Calculated properties

formula  case  theory  remark  length of the shortest bond from fluorine to surface indium [angstrom]  longest adsorbate–surface F–In bond [angstrom]  z − z(top heavy atom of the adsorbate-free surface) [angstrom]
fluorinated (111) surface of cubic bixbyite In2O3 with 3.4 bridging F atoms per nm²  F atom (bonded to 3 In of the surface) of reacted MoF6 (split into F5MoO (with O from the slab, on In) and F (on In)), θ = 0.56 nm⁻²  r2SCAN+rVV10  other products may be lower  2.17  2.35  -1.2